formula	symmetry	system	functional	ionization potential [eV]
monoclinic ZrO2	P21/c	(001) surface, 5.2 Å film	LDA	7.43